First-principles data

| compound | system | method | remark | SAM formation energy per molecule vs the unfunctionalized surface and gas-phase precursor (negative if exothermic) [eV] |
|---|---|---|---|---|
| adsorbate-free GaN(10-10) | ordered monolayer of the thiol C10H5F17S (R-SH → RS* + H*, R = 1H,1H,2H,2H-perfluorodecyl, H* on a surface anion), surface density 2.43 molecules per nm², 2 in each cell | optB88-vdW on rev-vdW-DF2 geometries | not checked against measurements | -3.92 |
| bare AlN(10-10) | ordered monolayer of the thiol C7H8S (R-SH → RS* + H*, R = benzyl, H* on a surface anion), 4.32 molecules per nm², 2 per cell | r2SCAN+rVV10 on rev-vdW-DF2 geometries | not checked against measurements | -3.52 |